Computed values

Crystal	System	Functional	Remark	Result
bare RuAl(110)	Mo atom (bonded to 6 F, and to Ru of the surface) of intact adsorbed MoF6, coverage 1.00 per nm²	r2SCAN ΔSCF on r2SCAN+rVV10 geometries	not checked against measurements; partly dissociated, with a bond stretched by over 18%; at best metastable, as a reacted form is lower; less sure for a transition metal in a compound	Mo 3d5/2 BE shift from Mo with 6 bonded F neighbors in MoF6 vapor (WF of the adsorbate-free surface added) -8.71 eV; initial-state component of the Mo 3d5/2 XPS chemical shift with respect to Mo coordinated by 6 F in gaseous MoF6, after addition of the adsorbate-free substrate's work function -4.08 eV; screening contribution ΔE_scr to the Mo 3d5/2 XPS shift from Mo with 6 F nearest neighbours in MoF6 vapour, after adding the surface's pre-adsorption work function -4.63 eV
a-Si3N4 slab terminated by NH2 (4.3 nm⁻²) and NH (4.3 nm⁻²)	full inhibitor layer of dichlorodimethylsilane (bound by SiMe2Cl2 + H* → SiC2H6Cl* + HCl), 2.6 molecules per nm² in a 1.16 nm² surface cell	r2SCAN+rVV10	one patch of a glass that a learned potential made; the slab has a lower form	diameter of the largest hole left once the weakest-bound molecule is removed 4.8 Å; fraction of the surface shadowed by the molecules' van der Waals spheres 0.76; largest pinhole diameter 4.3 Å; average layer height above the surface, taken at the molecules' uppermost atoms 3.3 Å
gas-phase ion-pair formation e⁻ + CoCl2(NMe3) → CoCl2⁻ + NMe3⁺ + e⁻	-	PBE0-D3(BJ)//ωB97X-D3(BJ)	not checked against measurements	E_th (thermochemical, 0 K) 6.44 eV
gas-phase fragmentation of SiH3(NSi2H6)⁺ to H⁺ and neutral SiH2(NSi2H6)	-	ωB97M-V//ωB97X-D3(BJ)	not checked against measurements	ΔE_diss(0 K) 8.21 eV
Al2O3 on Al0.25Ga0.75N(0001)	Al atom (bonded to 4 O at 1.78 to 1.88 Å; 2.0 Å from the defect's centre; 4.9 Å into the amorphous Al2O3 from the interface at the Ga face (0001) of Al0.25Ga0.75N) at an O vacancy (charge 0; 3.9 Å into the amorphous Al2O3 from the interface at the N face (000-1) of Al0.25Ga0.75N) in a stack	PBEsol ΔSCF on HSE06 geometries	atoms' shifts narrowly missed their lab check; one small model of the interface; the glass has partly ordered; the frozen core made Al's shifts 12% off in test molecules	Al 2p core-level shift relative to the same atom in the defect-free structure -0.18 eV; initial-state component of the Al 2p CLS vs. the same atom in the defect-free cell 0.14 eV; final-state (screening) contribution to the Al 2p binding energy shift relative to the same atom in the defect-free structure -0.32 eV
gaseous RhCp(CO)(OH2)	name: aqua(carbonyl)(cyclopentadienyl)rhodium	ωB97M-V without VV10//ωB97X-D3(BJ)	-	dipole moment 3.06 D
the aqueous conversion of [VO(C6H7O7)(OH)(H2O)]⁺ (distorted octahedral, singlet, ligand bound by 1 alcohol O and 2 carboxyl O, protonated at carboxyl O ×3) to [VO(C6H6O7)(H2O)2]⁺ (octahedral, singlet, ligand bound by 1 alcohol O and 2 carboxyl O, protonated at carboxyl O ×2)	balanced by liquid water; ligand, in any protonation state: citrate	r2SCAN-D4/SMD//B3LYP-D4 with no outer waters	not checked against measurements	ΔG° at 25 °C 5.6 kJ mol⁻¹
aqueous conversion of [AsO2(H3SiO4)(OH)]⁻ (tetrahedral, singlet, ligand bound by 1 O, protonated at O ×3) to [As(H3SiO4)(OH)5]⁻ (octahedral, singlet, ligand bound by 1 O, protonated at O ×3)	balanced by liquid water; ligand, in any protonation state: silicate	r2SCAN-D4/SMD//B3LYP-D4 with no outer waters	not checked against measurements	ΔG° at 25 °C 28.7 kJ mol⁻¹
gaseous InH(NEtMe)	name: (ethylmethylamido)hydridoindium	ωB97M-V//ωB97X-D3(BJ)	-	In 5p character of the excess-electron orbital in the relaxed anion 44 %; In 5s character of the excess-electron orbital in the relaxed anion 31 %; H 1s character of the excess-electron orbital in the relaxed anion 17 %; r.m.s. radius of the attached electron's orbital in the geometry-optimised anion 2.1 Å
O vacancy holding two H in amorphous In-Ga-Zn oxide (In:Ga:Zn = 2:1:3)	mean across sites	HSE06 (relaxed in HSE06)	a learned potential made the glass; not checked against measurements	minimum single-hop migration barrier of H among metal sites, q = 0 0.65 eV
an isolated pair of neutral Sc and Fe atoms	lowest electronic state found, classical scattering by the repulsive part of the potential, by centre-of-mass energy	scalar-relativistic LDA	not checked against measurements	momentum-transfer cross section at 100 eV 2.78 Å²; momentum-transfer cross section at 300 eV 1.76 Å²; momentum-transfer cross section at 1000 eV 0.980 Å²; momentum-transfer cross section at 3000 eV 0.484 Å²
Langmuir-Hinshelwood step hfac* + NH3* → Hhfac* + NH2* on Rh(111)	Hhfac: hexafluoroacetylacetone (enol), hfac: hexafluoroacetylacetonate	harmonic transition-state theory on r2SCAN+rVV10//rev-vdW-DF2	the same calculation in rev-vdW-DF2 missed its lab check on barriers; a lower minimum lies just before the saddle; the slab's lower magnetic state isn't used	lg(k_f/s⁻¹) at 200 °C, site-normalised, unit coverages 3.6; lg(k_f/s⁻¹) at 300 °C, site-normalised, unit coverages 5.1; lg(k_f/s⁻¹) at 400 °C, site-normalised, unit coverages 6.2